Calculations on O vacancy in SrAl2Sb2O7 [R32] (site 18f at -0.0 0.61 0.07) with DD-RSH-CAM (remark: further charges may be stable) yield a transition level above valence band (+2/+1) of 2.60 eV, a transition level below conduction band (+2/+1) of 3.09 eV, a transition level above valence band (+1/0) of 2.67 eV and a transition level below conduction band (+1/0) of 3.01 eV.
Calculations on the point defect O_{i} in BiCuO2 [P2_1/m, monoclinic] with r2SCAN+rVV10 with HSE06 band edges (remark: further charges may be stable) yield a transition level above valence band (-1/-2) of 1.16 eV and a transition level below conduction band (-1/-2) of 0.68 eV.
With DD-RSH-CAM, we obtain for a vanadium-on-lanthanum antisite in LaV3O9 [P2_1/m, monoclinic] a transition level above valence band (+2/+1) of 1.97 eV, a transition level below conduction band (+2/+1) of 3.70 eV, a transition level above valence band (+1/0) of 2.19 eV, a transition level below conduction band (+1/0) of 3.48 eV, a transition level above valence band (0/-1) of 2.51 eV and a transition level below conduction band (0/-1) of 3.16 eV.
With r2SCAN with HSE06 band edges, we obtain for the point defect Va_{Zn} in ZnGa3ON3 [P1, triclinic] (Wyckoff site 1a, x = 0.16, y = 0.82, z = 0.25) a transition level above valence band (-1/-2) of 1.84 eV and a transition level below conduction band (-1/-2) of 0.77 eV.
With HSE, we obtain for the point defect F_{O} in TbBi2O4Br [P4/mmm, tetragonal] (remark: 4f levels left out) a transition level above valence band (+1/0) of 2.27 eV and a transition level below conduction band (+1/0) of 0.00 eV.
With DD-RSH-CAM, we obtain for the point defect Cd_{S} in Mg4CdS5 [I-4m2, tetragonal] (4f position, fractional coordinates 0, 0.5, 0.05) a transition level above valence band (+1/0) of 3.26 eV, a transition level below conduction band (+1/0) of 1.47 eV, a transition level above valence band (0/-1) of 4.31 eV and a transition level below conduction band (0/-1) of 0.41 eV.
Calculations on the point defect H_{i} in calcium metavanadate [C2/m, monoclinic] with DD-RSH-CAM yield a transition level above valence band (+1/0) of 2.82 eV and a transition level below conduction band (+1/0) of 3.58 eV.
Calculations on Ga on Al's site next to Zn on Al's site in α-Al2O3 [R-3c] with r²SCAN yield a transition level above valence band (+1/0) of 0.25 eV and a transition level above valence band (0/-1) of 0.77 eV.
Calculations on the point defect Va_{B} in Ra2B5O9I [Pnn2, orthorhombic] (Wyckoff site 4c, atomic coordinates 0.26, 0.99, 0.13) with r2SCAN with HSE06 band edges (remark: further charges may be stable) yield a transition level above valence band (+2/+1) of 0.61 eV, a transition level below conduction band (+2/+1) of 4.74 eV, a transition level above valence band (+1/0) of 1.59 eV, a transition level below conduction band (+1/0) of 3.75 eV, a transition level above valence band (0/-1) of 1.75 eV and a transition level below conduction band (0/-1) of 3.60 eV.
With r2SCAN with HSE06 band edges, we obtain for the point defect Cu_{Be} in BeCN2 [I-42d, tetragonal] a transition level above valence band (+1/0) of 0.68 eV, a transition level below conduction band (+1/0) of 5.12 eV, a transition level above valence band (0/-1) of 2.28 eV and a transition level below conduction band (0/-1) of 3.52 eV.
Calculations on the point defect La_{Ba} in Ba2YAlSe5 [P-1, triclinic] (lattice site 2i, frac. coords [0.13, 0.48, 0.29]) with r2SCAN+rVV10 with HSE06 band edges yield a transition level above valence band (+1/0) of 2.48 eV and a transition level below conduction band (+1/0) of 0.05 eV.
Calculations on the point defect Va_{O} in BiSc(BO3)2 [R-3, rhombohedral] with HSE (remark: further charges may be stable) yield a transition level above valence band (+2/0) of 3.34 eV and a transition level below conduction band (+2/0) of 1.78 eV.
Calculations on the point defect Cu_{i} in tetragonal magnesium fluoride with r2SCAN with HSE06 band edges yield a transition level above valence band (+3/+2) of 0.13 eV, a transition level below conduction band (+3/+2) of 9.34 eV, a transition level above valence band (+2/+1) of 3.37 eV, a transition level below conduction band (+2/+1) of 6.10 eV, a transition level above valence band (+1/0) of 7.70 eV and a transition level below conduction band (+1/0) of 1.77 eV.
Calculations on Hf on Li's site in ferroelectric LiNbO3 [R3c] with DD-RSH-CAM yield a transition level above valence band (+3/+2) of 4.77 eV and a transition level below conduction band (+3/+2) of 1.44 eV.
Calculations on O on N's site in Sr2(CN2)Cl2 [C2/m] with r2SCAN with HSE06 band edges (remark: further charges may be stable) yield a transition level above valence band (+1/0) of 3.69 eV, a transition level below conduction band (+1/0) of 1.77 eV, a transition level above valence band (0/-1) of 3.69 eV and a transition level below conduction band (0/-1) of 1.77 eV.
With DD-RSH-CAM, we obtain for the point defect Va_{Se} in Zn4TeSe3 [R3m, rhombohedral] (Wyckoff site 3a, x = 0, y = 0, z = 0.56) (remark: further charges may be stable) a transition level above valence band (+2/0) of 0.83 eV, a transition level below conduction band (+2/0) of 1.18 eV, a transition level above valence band (0/-2) of 1.78 eV and a transition level below conduction band (0/-2) of 0.22 eV.
With r2SCAN with HSE06 band edges, we obtain for the point defect Va_{Ti} in Lu2Ti4O11 [C2/c, monoclinic] (at (0.03, 0.48, 0.4), Wyckoff 8f) a transition level above valence band (+2/+1) of 1.19 eV, a transition level below conduction band (+2/+1) of 3.62 eV, a transition level above valence band (+1/0) of 1.23 eV, a transition level below conduction band (+1/0) of 3.58 eV, a transition level above valence band (0/-1) of 1.63 eV and a transition level below conduction band (0/-1) of 3.18 eV.
Calculations on the point defect Ge_{S} in orthorhombic germanium monosulfide [Pnma, orthorhombic] with r2SCAN+rVV10 with HSE06 band edges (remark: further charges may be stable) yield a transition level above valence band (+2/0) of 0.28 eV, a transition level below conduction band (+2/0) of 1.41 eV, a transition level above valence band (0/-2) of 0.71 eV and a transition level below conduction band (0/-2) of 0.98 eV.
Calculations on the point defect La_{Sr} in Sr2MgGe2O7 melilite with DD-RSH-CAM yield a transition level above valence band (+1/-1) of 6.76 eV and a transition level below conduction band (+1/-1) of 0.98 eV.
Calculations on the point defect La_{Ca} in SrCa5O6 [C2/m, monoclinic] (site multiplicity 4, Wyckoff letter h, frac. coords 0 0.17 0.5) with r2SCAN with HSE06 band edges yield a transition level above valence band (+1/0) of 5.16 eV and a transition level below conduction band (+1/0) of 0.03 eV.
With r2SCAN with HSE06 band edges, we obtain for N on In's site in InAlN2 [Pna21] a transition level above valence band (+2/0) of 1.20 eV, a transition level below conduction band (+2/0) of 1.58 eV, a transition level above valence band (0/-1) of 2.48 eV and a transition level below conduction band (0/-1) of 0.29 eV.
With HSE, we obtain for interstitial O in SrCu2O2 [I41/amd] (remark: further charges may be stable) a transition level above valence band (0/-1) of 0.98 eV, a transition level below conduction band (0/-1) of 2.21 eV, a transition level above valence band (-1/-2) of 2.35 eV and a transition level below conduction band (-1/-2) of 0.84 eV.
Calculations on the point defect S_{i} in Hg2ZnS3 [Cmc2_1, orthorhombic] with HSE (remark: further charges may be stable) yield a transition level above valence band (+2/0) of 0.59 eV and a transition level below conduction band (+2/0) of 0.67 eV.
With HSE, we obtain for the point defect Sb_{Sn} in Mg2SnGeP4 [I-4, tetragonal] a transition level above valence band (+1/0) of 1.71 eV, a transition level below conduction band (+1/0) of 0.57 eV, a transition level above valence band (0/-1) of 1.95 eV and a transition level below conduction band (0/-1) of 0.33 eV.
Calculations on interstitial O in TiSnO4 [I41md] with r2SCAN with HSE06 band edges (remark: further charges may be stable) yield a transition level above valence band (0/-2) of 2.30 eV and a transition level below conduction band (0/-2) of 1.13 eV.
With r2SCAN with HSE06 band edges, we obtain for Tm on Ag's site in Ag2Zr(SeO3)2F2 [Cmce] (site 8d at 0.22 0 0) (remark: further charges may be stable; 4f levels left out) a transition level above valence band (+2/0) of 2.28 eV and a transition level below conduction band (+2/0) of 1.48 eV.
Calculations on F on O's site in BaPd(PO4)2 [C2/m] (site 4i at 0.32 0 0.88) with r2SCAN with HSE06 band edges (remark: further charges may be stable) yield a transition level above valence band (+1/0) of 1.55 eV and a transition level below conduction band (+1/0) of 1.05 eV.
With HSE, we obtain for the Al_{Si}–Va_{Si} complex in 4H-silicon carbide [P6_3mc, hexagonal] (remark: Al_Si–v_Si(0) can rearrange into a lower defect; Al_Si–v_Si(-1) can rearrange into a lower defect; Al_Si–v_Si can rearrange into a lower defect) a transition level above valence band (0/-1) of 0.65 eV and a transition level below conduction band (0/-1) of 2.49 eV.
Calculations on the point defect Va_{Cd} in cadmium tin phosphide chalcopyrite with HSE (remark: further charges may be stable) yield a transition level above valence band (+2/+1) of 0.37 eV, a transition level below conduction band (+2/+1) of 0.83 eV, a transition level above valence band (+1/-2) of 0.53 eV and a transition level below conduction band (+1/-2) of 0.67 eV.
With HSE, we obtain for the point defect P_{Si} in Cu2ZnSiTeS3 [Cm, monoclinic] a transition level above valence band (+1/0) of 1.02 eV, a transition level below conduction band (+1/0) of 0.82 eV, a transition level above valence band (0/-1) of 1.10 eV and a transition level below conduction band (0/-1) of 0.75 eV.
With HSE, we obtain for the point defect Ni_{Mo} in Al2MoO6 [P4_2/mnm, tetragonal] (remark: further charges may be stable) a transition level above valence band (0/-1) of 0.07 eV, a transition level below conduction band (0/-1) of 2.13 eV, a transition level above valence band (-1/-2) of 0.75 eV and a transition level below conduction band (-1/-2) of 1.46 eV.
Calculations on the point defect Va_{Ga} in YGaS3 [Ama2, orthorhombic] with HSE yield a transition level above valence band (+3/+1) of 0.40 eV, a transition level below conduction band (+3/+1) of 2.45 eV, a transition level above valence band (+1/-1) of 1.54 eV, a transition level below conduction band (+1/-1) of 1.30 eV, a transition level above valence band (-1/-3) of 2.18 eV and a transition level below conduction band (-1/-3) of 0.66 eV.